First-principles data

When LiMnP in P4/nmm is calculated with r2SCAN meta-GGA, the density is 3.14 g/cm^3, the formation energy with respect to competing phases is -40 meV/atom and the E_coh is 3.50 eV atom⁻¹. As measured, it has a density of 3.05 g/cm³ (LiMnP type, measured density).
When TiNbSe3 in P6322 is calculated with vdW-DF3-opt2, the density is 6.33 g/cm^3, the formation energy with respect to competing phases is 16 meV/atom and the D(E_F) is 0.37 per eV per atom.
We ran r2SCAN meta-GGA on Ni3Cu in P63/mmc and found that its density is 9.27 g/cm^3, its formation energy with respect to competing phases is 67 meV/atom, its E_coh is 4.40 eV atom⁻¹ and its D(E_F) is 0.76 per eV per atom.
When BaCr5Fe3 in C2/m is calculated with r2SCAN meta-GGA, the density is 5.98 g/cm^3, the formation energy with respect to competing phases is 94 meV/atom, the E_coh is 3.63 eV atom⁻¹ and the D(E_F) is 0.37 per eV per atom.